AgZn<sub>2</sub>InSe<sub>4</sub> (space group Pmn2<sub>1</sub>), gap: HSE06, wavelength: 1550, thickness: 500 by r2SCAN+rVV10 with independent particles and HSE06's gap, at 1550 nm -> sub-direct-gap refractive index n(1550 nm) 2.61, double refraction at 1550 nm (if that is longer than the direct-gap wavelength) 0.034
(11-23)-oriented Co<sub>4</sub>GaGe<sub>3</sub> surface (space group R3) by r2SCAN -> E<sub>surf</sub> 1.59 J/m2
chalcopyrite LiGaTe2 (space group I-42d) by HSE06+D3 -> static k value 8.6
NbRh8 (space group I4/mmm) by r2SCAN+rVV10 -> V/N 14.0 Å^3/atom
Cu<sub>5</sub>Ge<sub>2</sub> (space group Cmcm) by r2SCAN -> V/N 13.2 Å^3/atom
SrAu<sub>2</sub>O<sub>4</sub> (space group I4<sub>1</sub>/a) by r2SCAN+U -> bulk elastic modulus 109 GPa
ScPtGe (space group Pnma) by r2SCAN -> width of the hyperbolic energy window 0.00 eV, CIE 1976 a,b chroma 2.1, L* 71, a* (CIE 1976 L*a*b*) 2, yellowness (b*) -1, minimum ħω_p over polarizations 3.42 eV
Ca<sub>2</sub>Zr<sub>3</sub>O<sub>8</sub> (space group C2/m) by r2SCAN (remark: without LO-TO splitting) -> top zone-centre optical mode 644 1/cm